DFT results

[r2SCAN] monoclinic PbAgSbS3 (space group P2_1/c, #14): minimum Sb–S interatomic distance = 2.44 Å, minimum Ag–S interatomic distance = 2.51 Å, minimum Pb–S interatomic distance = 2.84 Å
[r2SCAN] monoclinic AuAg2Mg8 (space group C2/m, #12): minimum Mg–Au interatomic distance = 2.71 Å, minimum Mg–Ag interatomic distance = 2.79 Å
[r2SCAN] trigonal Sn2Ni4Mg3 (space group P-3m1, #164): minimum Mg–Ni interatomic distance = 2.59 Å, minimum Ni–Sn interatomic distance = 2.62 Å
[r2SCAN] anatase hafnium oxide: minimum Hf–O interatomic distance = 2.06 Å
[r2SCAN] LuHfF7 (space group P21): minimum Hf–F interatomic distance = 1.99 Å, minimum Lu–F interatomic distance = 2.13 Å
[r2SCAN] Y5Ir19Si12 (space group P-62m): minimum Ir–Si interatomic distance = 2.32 Å, minimum Y–Si interatomic distance = 3.00 Å
[r2SCAN] DyYCu2O2Se2 (space group P4mm): minimum Dy–O interatomic distance = 2.23 Å, minimum Y–O interatomic distance = 2.23 Å, minimum Cu–Se interatomic distance = 2.50 Å
[r²SCAN+rVV10] triclinic C10H13IO5S (space group P-1, #2): minimum C–H interatomic distance = 1.08 Å, minimum C–O interatomic distance = 1.22 Å, nearest-neighbour spacing d(C–C) = 1.38 Å, minimum O–S interatomic distance = 1.52 Å, minimum O–I interatomic distance = 1.80 Å
[r2SCAN] orthorhombic RhNiNb (space group Amm2, #38): minimum Nb–Ni interatomic distance = 2.58 Å, minimum Nb–Rh interatomic distance = 2.64 Å, minimum Ni–Rh interatomic distance = 2.64 Å
[r2SCAN] orthorhombic Rh5Fe2V (space group Pbam, #55): minimum V–Rh interatomic distance = 2.43 Å, minimum Fe–Rh interatomic distance = 2.54 Å
[r²SCAN+rVV10] tetragonal RbCsI2 (space group P4/mmm, #123): minimum Rb–I interatomic distance = 3.81 Å, minimum Cs–I interatomic distance = 3.91 Å
[r2SCAN] orthorhombic GaNiS2 (space group I2_12_12_1, #24): minimum Ni–S interatomic distance = 2.21 Å, minimum Ga–S interatomic distance = 2.29 Å
[r2SCAN] orthorhombic Al2ZrSc (space group Pmmm, #47): minimum Zr–Al interatomic distance = 2.99 Å, minimum Sc–Al interatomic distance = 3.00 Å
[r2SCAN] Cs2RaNb2O7 (space group C2/m): minimum Nb–O interatomic distance = 1.83 Å, minimum Ra–O interatomic distance = 2.89 Å, minimum Cs–O interatomic distance = 2.92 Å
[r2SCAN] HoPd3S4 (space group Pm-3n): minimum Pd–S interatomic distance = 2.35 Å, minimum Ho–S interatomic distance = 2.88 Å
[r2SCAN] cubic Zn7V (space group Fm-3m, #225): minimum V–Zn interatomic distance = 2.72 Å, nearest-neighbour spacing d(Zn–Zn) = 2.72 Å